| formula | symmetry | system | observed | method | remark | result |
|---|---|---|---|---|---|---|
| Li2TaNbO6 | R3 | neutral Li vacancy (V_Li) (site 1 of 2), 40-atom cell, μ_i = μ_i(pure element) | - | PET-OMat-S (machine-learned potential) | - | E_f 4.12 eV |
| Co2PtCu | Pmmm | (110) face, t_film = 6.3 Å | - | DFT (PBEsol) | - | workfunction 5.23 eV |
| Ga2CS | R3m | S-site Sb (Sb_S), substituted fraction x = 1/7 | - | PBE+D3(BJ) | - | unit cell dimension a 3.533 Å; unit-cell edge length c 18.71 Å; average distance from the dopant site to its 4 nearest neighbors 2.543 Å; ΔV_atom/V_atom 2.784 % |
| Pd | - | substitutional Ga dopant (Ga_Pd), substituted fraction x = 1/27 | - | DFT (PBEsol) | doubtful: the average over energy may be far from the value at the Fermi level itself, and can even change the other way | density of states within about 0.4 eV of the Fermi energy 1.368 states/eV per atom |
| RhCo | P-6m2 | (11-20) face, t_film = 5.2 Å | - | DFT (PBEsol) | - | ⟨d_NN⟩ 2.435 Å; vertical distance between the film's topmost and bottommost nuclei 3.948 Å; minimum atomic pair distance r_min 2.387 Å |
| Mg5CdO6 | C2/m | neutral Cd-on-Mg antisite (site 2 of 3), 36-atom cell | - | DFT (PBE) | - | calculated widest DOS gap near the Fermi level E_F 2.496 eV; calculated E_gap (HOMO-LUMO) 2.496 eV |
| In2PAs | C222 | As-site Si (Si_As), biaxial ε_∥ = +1% in (110) ({100} in cubic indices), 1/8 substitution | - | DFT (PBEsol) | doubtful: it includes the strain energy of another functional's geometry | ΔE_sub 1.46 eV |
| YZrRu2Cu2 | P3m1 | - | - | DFT (PBEsol) | - | unit cell dimension a 5.156 Å; unit-cell edge length c 8.411 Å; ρ 8.736 g/cc; ⟨d_NN⟩ 2.682 Å; mean Y–neighbor distance (16 nearest neighbors) 3.082 Å |
| Sn4S5Se3 | Pm | - | - | PBE+D3(BJ) | - | unit cell dimension a 6.456 Å; lattice constant b 3.735 Å; unit-cell edge length c 11.84 Å |
| RuNiGe2 | P2_1 | (001) face, t_film = 4.7 Å | - | MACE-MPA-0 (machine-learned potential) | - | E_surf 1.02 J/m² |
| ZrTa4C5 | Immm | - | - | DFT (PBE) | - | unit cell dimension a 3.197 Å; lattice constant b 4.508 Å; unit-cell edge length c 15.99 Å; ρ 12.61 g/cc; ⟨d_NN⟩ 2.243 Å; minimum atomic pair distance r_min 2.234 Å |
| TiHfCN | R3m | neutral N-on-C antisite, 28-atom cell | - | LAK | - | density of states within about 0.4 eV of the Fermi energy 0.293 states/eV per atom |
| Hf2ZrTiS8 | P2/m | sheet, 2 layers | - | hybrid DFT (HSE06) | - | calculated bandgap energy 1.53 eV |
| CuSe | F-43m | (110) surface, 9.6 Å film | - | PBE+D3 | - | density of states within about 0.2 eV of the Fermi energy 0.769 states/eV per atom |
| Al2PAs | R3m | (11-20) face, t_film = 3.9 Å | - | DFT (r2SCAN) | - | E_vac − E_CBM 3.69 eV |
| InSe | Pnnm | (010) surface, 11.1 Å film | - | DFT (PBEsol) | - | E_surf 0.58 J/m² |
| Ga2AuBi3 | P6/mmm | (11-20) face, t_film = 10.9 Å | - | DFT (PBE) | doubtful: it includes the strain energy of another functional's geometry | E_surf 0.13 J/m² |
| NaLaO2 | I4_1/amd | - | - | RPBE | - | isotropic shear modulus μ (Hill approximation) 33.71 GPa; E_Hill 88.37 GPa; elastic constant C11 135.3 GPa; elastic constant C12 82.23 GPa; elastic constant C13 57.68 GPa; elastic constant C33 79.44 GPa |
| Cd3Br5Cl | Cm | - | - | PBE+D3(BJ) | - | isotropic shear modulus μ (Hill approximation) 9.10 GPa; E_Hill 23.52 GPa; frequency of the highest optical mode at Γ in the computed cell 191.7 cm-1; energy of mixing ΔE_mix (reference states: CdCl2 and CdBr2, both in space group R-3m) 1.514 meV atom⁻¹; ν_VRH 0.292 |
| VS | Pnma | - | VS (phase not stated): formation enthalpy = -188 kJ/mol (298 K) | DFT (PBEsol) | doubtful: it includes the strain energy of another functional's geometry | formation energy -1.11 eV/atom |
| CuSnO2 | P4mm | two-dimensional (2D) nanosheet, 2 monolayers | - | DFT (r2SCAN) | doubtful | workfunction 4.98 eV |
| Sc2AlGaO6 | R3 | - | - | GW (G₀W₀@PBE) | - | calculated bandgap energy 6.72 eV |
| RbLuSe2 | R-3m | (11-20) surface, 6.2 Å film | - | HSE06@PBE | - | E_vac − E_CBM 2.17 eV |
| beta-Si3N4 | - | neutral Si vacancy (V_Si), 28-atom host supercell, Si-rich regime | - | WC | doubtful: it includes the strain energy of another functional's geometry | E_f 11.57 eV |